Computed values

According to DFT (r2SCAN), InAu4 (C2/m, #12) has a calculated band gap of 0.00 eV.

According to hybrid DFT (HSE06), Ag2BaGeSe2S2 (Fmm2, #42) has a calculated band gap of 1.24 eV.

According to hybrid DFT (HSE06), Li3NaCs2As2 (Pm, #6) has a calculated band gap of 1.21 eV.

At the DFT (r2SCAN) level, ZrNi5Si (P4/mmm) shows a calculated band gap of 0.00 eV.

At the hybrid DFT (HSE06) level, C3H11Br3InNSi (P21/c) shows a calculated band gap of 4.72 eV.

According to hybrid DFT (HSE06), BaSr2SnO5 (Immm) has a calculated band gap of 4.32 eV.

At the hybrid DFT (HSE06) level, WNaSbO6 (Imma, #74) shows a calculated band gap of 4.35 eV.

According to DFT (r2SCAN), AcAlTeO6 (P-31c) has a calculated band gap of 4.22 eV.

At the hybrid DFT (HSE06) level, K2LaAcS4 (P2/m) shows a calculated band gap of 3.58 eV.

According to hybrid DFT (HSE06), ZnRuN5H13O2Cl4 (Cmc21, #36) has a calculated band gap of 4.36 eV.

At the hybrid DFT (HSE06) level, La6TcBr10 (P-1) shows a calculated band gap of 0.90 eV.

According to hybrid DFT (HSE06), CaTi2O10P2 (Fdd2, #43) has a calculated band gap of 4.36 eV.

At the hybrid DFT (HSE06) level, Au4Zr (Pnma, #62) shows a calculated band gap of 0.00 eV.

At the DFT (r2SCAN) level, SnPd5La2 (I4mm, #107) shows a calculated band gap of 0.00 eV.

According to GW (G0W0@r2SCAN), CaV2O6 (C2/m) has a calculated band gap of 4.52 eV.

At the hybrid DFT (HSE06) level, VCs6F12 (R-3, #148) shows a calculated band gap of 0.00 eV.

At the DFT (r2SCAN) level, Sr3Ge2Si2 (Immm, #71) shows a calculated band gap of 0.00 eV.

According to r2SCAN+rVV10, NaRbCs4Sb2 (P-6m2, #187) has a calculated band gap of 0.38 eV.

According to hybrid DFT (HSE06), GdInO3 (Pnma) has a calculated band gap of 4.23 eV.

According to hybrid DFT (HSE06), Bi2Na8Se (Immm, #71) has a calculated band gap of 0.30 eV.

At the hybrid DFT (HSE06) level, SnBa2N2 (Cmce, #64) shows a calculated band gap of 0.00 eV.

At the DFT (r2SCAN) level, BPSe4 (I-4, #82) shows a calculated band gap of 1.50 eV.

According to hybrid DFT (HSE06), Ag2LaO4 (I41/a, #88) has a calculated band gap of 1.61 eV.

At the DFT (r2SCAN) level, SeO2 (P41212, #92) shows a calculated band gap of 2.89 eV.